Crystal; Space group; System; Theory; Remark; Result
GeH2(OH)-SiH3 + HO2⁻ reaction in aqueous solution (Ge–Si bond oxidation, SiGe cluster model); -; with 3 extra water molecules treated explicitly, 1 mol L⁻¹ etchant, oxidation via a multistep mechanism; r²SCAN-D4/SMD//B3LYP-D4; "this method missed its lab check; the change with temperature is unreliable; ωB97M-V's barriers for Ge and SiGe are far above those from measured etch rates"; log10 of the Eyring rate per bond in s⁻¹ (80 °C, 1 mol/L of etchant) 8.3
β-Si3N4; P63/m; Hf on Si's site next to a vacancy of N, charge +1, on the N site with 3 Si at 1.73 Å, atom: N with 2 Si at 1.70 to 1.71 Å and 1 Hf at 1.98 Å, 2.0 Å from the defect; r2SCAN; the vacancy's electrons may be shared out unevenly; "Bader charge of N (ground state) -2.08 e; change in the Bader charge of N (from the perfect crystal) 0.23 e"
low-cristobalite SiO2 (101) facet terminated by single silanols at 4.9/nm²; -; "O atom (in C6H19AlHfN3O2; bonded to H and Al; accepting an H bond from O) of the adsorbed product of the step Al-O-H* + Hf(NMe2)4 → Al-O-Hf(NMe2)3* + HNMe2 (earlier: AlMe3 monomer binds at O-H and loses Me as CH4, then H2O replaces the grafted group's Me with OH, releasing CH4 (twice)), adsorbate coverage of 0.61 per nm²"; HSE06 ΔSCF on r²SCAN+rVV10 geometries; "not checked against measurements; the product may have lower forms"; core-level O 1s binding-energy shift (relative to O bonded to 2 H in gaseous H2O) -2.01 eV
boron nitride (BN); F-43m, No. 216; P_B, +1 charge state with 1 unpaired e⁻; HSE06; -; "on-site force constant of P (softest direction) 33.4 eV/Å²; on-site force constant of P (intermediate direction) 56.7 eV/Å²; on-site force constant of P (stiffest direction) 56.7 eV/Å²"
boron arsenide (BAs); F-43m, No. 216; substitutional Sn solute on the B site at a coherent (111) twin boundary, rotational twin, defect charge q = +1; HSE06 on r²SCAN geometries (VASP); "not checked against measurements; uncertain by about 0.005 eV from the potential step across the fault"; segregation energy (on the site nearest the fault plane, negative if bound, from the side of the polar fault on which the guest's energy is lower) -0.124 eV
the gas-phase reaction InH2Br → InHBr + H; -; -; ωB97M-V//PBE0-D3(BJ); not checked against measurements; "bond dissociation enthalpy at 298 K 291.4 kJ/mol; Gibbs energy of reaction at 298 K and 1 bar 256 kJ/mol; Gibbs energy of reaction at 500 K and 1 bar 231 kJ/mol; Gibbs energy of reaction at 700 K and 1 bar 206 kJ/mol"
S at the Σ17 [001] (530) STGB in Mo (bcc); -; solute coverage 1.15 atoms/nm²; PBEsol; the same calculation in r2SCAN missed its lab check; segregation energy from its most stable site in bulk Mo (negative if bound) (most stable site) -2.20 eV
reactant complex of the gas-phase reaction HCl + Si(NH2)3 → H + SiCl(NH2)3; -; "doublet; second reactant: a molecular model of a K centre, which is a threefold Si with an unpaired electron; surface modeled: silicon nitride"; ωB97X-D3(BJ); -; "entropy at 298 K and 1 bar relative to the separated reactants -122.5 J/(mol K); H-N distance (additional bond between the two reactants) 1.72 Å; H-N Mayer bond order (additional bond between the two reactants) 0.13; total Hirshfeld charge on the first reactant's atoms -0.14 e; net spin population on the first reactant's atoms 0.01"
amorphous indium-zinc oxide (1:1 In:Zn); -; "O atom (bonded to 3 In and 1 Zn; 2.77 Å from the defect) at interstitial H (charge -1; as H on metal; nearest metals In at 1.8 Å, In at 2.0 Å, In at 2.9 Å, In at 2.9 Å and In at 3.0 Å)"; HSE06 on r²SCAN geometries; "such values missed their lab check; a learned potential made the glass; usually not the lowest form at this charge; the sign means little, as η is near 1"; quadrupole coupling C_Q of ¹⁷O 3.11 MHz
Mo/N-terminated β-Mo2N(001) with adsorbed Mo(CO)4; -; -; rev-vdW-DF2; "a bond is so stretched that an adsorbate may be little more than its pieces; a ligand is bound by another atom than usual"; "net Bader charge on the adsorbate -2.32 e; work function change on adsorption (one adsorbate per 1.08 nm²) 0.96 eV; highest harmonic wavenumber of the adsorbate 1966 cm-1"
*CH2OH → *CHOH + *H on RuAl(100) (Al-terminated); -; -; r²SCAN+rVV10//rev-vdW-DF2; not checked against measurements; reaction energy (each species adsorbed separately) 1.21 eV
Si-terminated bare CoSi2(111) surface (outermost trilayer Si-Co-Si); -; N atom (bonded to 3 C, and to Si of the surface) of intact adsorbed NMe3, adsorbate coverage of 0.91 per nm²; RPBE ΔSCF on r²SCAN+rVV10 geometries; its lab check passed, but had no case like this; core-level N 1s binding energy (from the Fermi level, calibrated to one measured line) 400.64 eV
ligand-elimination step CuI* + B* → Cu* + BI* on Cu(111); -; -; optB88-vdW//rev-vdW-DF2; this method puts whole depositions too far uphill; reaction energy (each species adsorbed separately) -0.32 eV
amorphous indium-gallium oxide (3:1 In:Ga); -; "In atom (with a share of the trapped electrons; neighbours O at 2.06, 2.16, 2.27 and 2.47 Å; nearest metal In at 2.80 Å; 3.88 Å from the defect) at interstitial H (charge -1; as a hydroxyl; nearest metals In at 2.7 Å, In at 2.7 Å, In at 2.7 Å, In at 2.8 Å and In at 2.9 Å)"; LAK ΔSCF on r²SCAN geometries; "not checked against measurements; a learned potential made the glass; it may ionize in a larger cell; metals trap two of the electrons, and in HSE06 such forms are almost never as stable as charge +1; without the cell's charged background, about 0.2 eV higher per unit of positive charge"; core-level In 3d binding-energy shift (relative to its element's mean in the defect-free film) -0.86 eV
amorphous In-Ga-Zn oxide (In:Ga:Zn = 3:1:1); -; "O atom (bonded to 4 In; 3.81 Å from the defect) at an O vacancy holding one H (charge +1; as H on metal; the missing O was bonded to 3 In and 1 Ga; nearest metals Ga at 2.0 Å, In at 2.3 Å, In at 2.4 Å, In at 2.5 Å and In at 2.9 Å)"; HSE06 on r²SCAN geometries; "such values missed their lab check; a learned potential made the glass"; quadrupole coupling C_Q of ¹⁷O -2.42 MHz
gas-phase reaction MoCl5 + cyclo[CH2SiH2CH2SiH2] → Mo(CH2SiH2CH2SiH2Cl)Cl4; -; "second reactant: a molecular model of a carbosilane ring of two Si; surface modeled: a low-k organosilicate"; ωB97X-D3(BJ); -; "Mo-Cl distance (reacting bond in the first reactant) 2.28 Å; Mo-Cl Mayer bond order (reacting bond in the first reactant) 1.13; Hirshfeld charge on the Mo in the first reactant 0.65 e; Si-C distance (reacting bond in the second reactant) 1.89 Å; Si-C Mayer bond order (reacting bond in the second reactant) 1.03; Hirshfeld charge on the Si at the reaction site in the second reactant 0.34 e"
gas-phase reaction ZrCl3(NEtMe) → ZrCl2(NEtMe) + Cl; -; -; PBE0-D3(BJ); -; "Zr-Cl distance to the leaving ligand in the reactant 2.357 Å; total Wiberg-Mayer bond order to the leaving ligand 0.94; relaxed force constant of the bond that breaks 216 N/m; Bader charge on the leaving ligand in the reactant -0.65 e; electronic dissociation energy to unrelaxed fragments 517 kJ/mol"
aluminum nitride (AlN); -; Si_Al, total magnetization (μB): 1 for q = 0, 0 for q = -1; r2SCAN; "one charge is never the lowest (negative U); this method missed its lab check"; "transition level above valence band (0/-1) 4.87 eV; transition level below conduction band (0/-1) 0.04 eV"
unsupported (001) nanosheet comprising 6 cationic layers of orthorhombic Pca21-Hf0.5Zr0.5O2; -; P ∥ c, alternating Hf/Zr planes, 1 H2O(ads) per face and 1 H⁺ moved (P+ face → P− face) per 26 Å²; HSE06 on r²SCAN+rVV10 geometries; "not checked against measurements; sensitive to the arrangement of H; the k-mesh can miss a band edge"; "ionisation energy (polarization's positive face) 7.66 eV; ionisation energy (polarization's negative face) 6.54 eV; electron affinity (polarization's positive face) 2.24 eV; electron affinity (polarization's negative face) 1.12 eV; theoretical band gap (counting any surface states) 5.42 eV"
OH on CoSi(100) with mixed Co/Si termination; -; in-plane cell area 1.17 nm²; rev-vdW-DF2; "not checked against measurements; the surface itself rearranges; at best metastable in rev-vdW-DF2; lies above a mixture of thinner and denser layers in rev-vdW-DF2"; mean formation energy per adsorbate (10.2 per nm², against H2O(g) and H2(g)) -0.59 eV
clean GaAs(001)-c(4×4)β; -; reaction H2S(g) → SH* + H* (dissociative adsorption) at the two atoms of one dimer (bare As and bare As), the dimer is the middle one of its block, 1.28 nm² cell; transition-state theory on rev-vdW-DF2//r²SCAN+rVV10; r2SCAN+rVV10 missed its lab check on barriers; "log10 of the rate of crossing the barrier in s⁻¹ (from the gas at 1 Torr, per free site, 400 °C) -5.2; log10 of the rate of crossing the barrier in s⁻¹ (from the gas at 1 Torr, per free site, 550 °C) -3.7; log10 of the rate of crossing the barrier in s⁻¹ (from the gas at 1 Torr, per free site, 700 °C) -2.6"
one Br atom filling a single Si vacancy 3.3 Å beneath the Ni/Si-terminated (010) facet of NiSi; -; shortest axis b, longest axis c; rev-vdW-DF2; this method missed its lab check on pure metals; "substitution energy (Br taken from gaseous HBr minus ½ H2, Si returned to solid Si) 3.04 eV; segregation energy (from the like site 5.0 Å deep, negative if this site is favored) -0.06 eV"
bare m-ZrO2(-111) surface; -; F atom (bonded to 2 Zr of the surface) of reacted XeF2 (split into Xe (on Zr) and 2 × F (on Zr)), adsorbate coverage of 0.75 per nm²; r²SCAN ΔSCF on r²SCAN+rVV10 geometries; "not checked against measurements; other products may be lower"; "core-level F 1s binding-energy shift (relative to F bonded to Xe in gaseous XeF2) -1.45 eV; initial-state part of the F 1s shift (relative to F bonded to Xe in gaseous XeF2) -0.29 eV; final-state (screening) part of the F 1s shift (relative to F bonded to Xe in gaseous XeF2) -1.16 eV"
wurtzite GaN(0001) thin-film capacitor with its top and bottom Ta(110) electrodes shorted together; -; 8 cation planes thick, bcc Ta strained to fit the film, single domain; RPBE on r²SCAN+rVV10 geometries; "the same calculation in r2SCAN+rVV10 missed its lab check; an interface reacted; carriers spilled into the film in r2SCAN+rVV10, so barriers and fields reflect a pinned band edge, not the interface; includes any change in the interface's bonding"; change in the electron barrier on polarization switching (pointing away from the electrode minus toward it) -1.33 eV